Computed values

Formula & Symmetry & Case & Method & Result \\
\hline
Sr2AsH & P4/mmm & Ge substituting for As, under -1% of biaxial strain in the (001) plane (on the ordered crystal's own axes), 1 in 8 & GGA-PBE & mean density of states in a window of roughly ±0.4 eV centred on EF 0.135 states/eV per atom \\
TiNbCo4 & F-43m & V substituting for Nb, 1 in 4 & GGA-PBEsol & mean density of states in a window of roughly ±0.4 eV centred on EF 1.501 states/eV per atom; spin polarization near the Fermi level -5.79 % \\
Pb3C2Ge & P3m1, no. 156 & boron substitutional on carbon (site 2 of 2), doped with 12.5% boron & r²SCAN & mean density of states in a window of roughly ±0.4 eV centred on EF 0.171 states/eV per atom \\
rock-salt ScS & Fm-3m, no. 225 & - & GGA-PBEsol & mean density of states in a window of roughly ±0.4 eV centred on EF 0.522 states/eV per atom \\